Calculated properties

| formula | space group | functional | EF-referenced center of mass of the occupied Ge 4p partial DOS [eV] | C 2p electron count per atom (filled states) | EF-referenced center of mass of the occupied C 2p partial DOS [eV] |
|---|---|---|---|---|---|
| C1 Gd5 Ge3 | P63/mcm, #193 | r2SCAN meta-GGA | -1.60 | 3.2 | -1.56 |